DFT-PBEsol run on rhombohedral NiO (space group #166), neutral lithium at an interstitial site (Li_{i}), simulation box of 28 atoms (remark: doubtful: the moment doesn't fit the electron count, so bands are partly filled on this k-mesh) finished: net spin moment of the cell = 0.813 μB, largest spin moment on one atom = 1.243 μB
DFT-PBEsol run on rhombohedral TaTiCN (11-20) (space group #160), 7.7 Å slab (remark: doubtful) finished: density of states within about 0.2 eV of the Fermi level = 0.423 states/eV per atom
DFT-r2SCAN run on CdMnSe2 (space group Cm), S substituting for Se (next to 3 Cd and 1 Mn), 1 in 16 finished: net spin moment of the cell = 0.000 μB, largest spin moment on one atom = 4.306 μB
PET-OMat-S (machine-learned potential) run on PtSn3S2Se6, two-dimensional structure finished: formation energy = -0.4 eV per atom
SevenNet-0+D3(BJ) (machine-learned potential) run on monoclinic Mo4Se5S3 (space group #8) finished: volume = 19 Å³ per atom
DFT (LDA) run on orthorhombic PdCo3 (space group #25), copper-on-cobalt substitution (CuCo) (site 3 of 3), with 4.17% copper finished: density of states within about 0.4 eV of the Fermi level = 0.947 states/eV per atom, spin polarisation near the Fermi level = -56.37 %, net spin moment of the cell = 40.93 μB, largest spin moment on one atom = 1.744 μB
DFT-PBE run on Hf3ZrSe2S2Te4 (space group Cm) (remark: doubtful: it includes the strain energy of another functional's geometry) finished: energy of mixing from Hf3ZrSe4Te4 and Hf3ZrS4Te4 in the Cm structure = 0.147 meV/atom
DFT (LDA) run on monoclinic MoSe2 (space group #11), two-dimensional structure, layer number N = 1 finished: cleavage energy = 0.2 J/m²